{"formula": "ordered InAs0.4P0.4Sb0.2", "sg": "P1", "case": "56% unlike-species pairs, P1 ordering", "xc": "GGA-PBEsol", "energy relative to the P1 ordering with 67% unlike pairs [meV/atom]": 1.241}
{"formula": "ordered AgIn0.5Ga0.5Se0.5Te1.5", "sg": "Cm", "case": "67% unlike-species pairs, Cm ordering", "xc": "GGA-PBEsol", "energy relative to the P1 ordering with 67% unlike pairs [meV/atom]": 14.81}
{"formula": "Ag2Al2S2TeSe", "sg": "P1", "case": "P1 order with 50% unlike pairs", "xc": "HSE", "energy relative to the P1 ordering with 67% unlike pairs [meV/atom]": 184.6}
{"formula": "Ag2CdGeSTe3", "sg": "P1", "case": "50% unlike-species pairs, P1 ordering", "xc": "TPSSh", "remark": "doubtful: it includes the strain energy of another functional's geometry", "energy relative to the P1 ordering with 67% unlike pairs [meV/atom]": 10.46}
{"formula": "ordered ZnTe0.4S0.2Se0.4", "sg": "P1", "case": "61% unlike-species pairs, P1 ordering", "xc": "PET-OMAD-S (machine-learned potential)", "energy relative to the P1 ordering with 67% unlike pairs [meV/atom]": -0.136}
{"formula": "AgCuGa2SeTe3", "sg": "Pc", "xc": "r2SCAN0", "remark": "doubtful: it includes the strain energy of another functional's geometry", "energy relative to the P1 ordering with 67% unlike pairs [meV/atom]": 37.68}
{"formula": "In2MgSSeTe2", "sg": "Cm", "xc": "r2SCAN+SOC", "remark": "doubtful: it includes the strain energy of another functional's geometry", "energy relative to the P1 ordering with 67% unlike pairs [meV/atom]": 11.71}
{"formula": "HfS5TeZr2", "sg": "P1", "case": "44% unlike-species pairs, P1 ordering", "xc": "B1WC", "remark": "doubtful: it includes the strain energy of another functional's geometry", "energy relative to the P1 ordering with 67% unlike pairs [meV/atom]": 0.715}